Simulation summary

At the r²SCAN level, a rhenium atom occupying a magnesium lattice site in magnesium oxide MgO (Fm-3m) (q = +2, 3 unpaired spins) shows a direction-independent on-site spring constant k of rhenium of 36.6 eV/Å².